1. CO2-III (Cmce): HISS electron band mass 0.71 m0
2. orthorhombic Ag2Au9Cu (Cmmm), at 4 GPa: DFT-r2SCAN a-axis length 3.988 angstrom, cell length b 12.21 angstrom, lattice parameter c 8.173 angstrom, crystal density 17.12 g/cc, mean nearest-neighbour (NN) spacing 2.812 angstrom, minimum distance from Cu to its nearest neighbors 2.782 angstrom
3. triclinic C5H4N2O3S2 (P-1): HSE06+D3(BJ) electron band mass 2.28 m0
4. monoclinic C10H10I4N2Pt (C2/m): HSE06+D3(BJ) theoretical band-gap energy 1.37 eV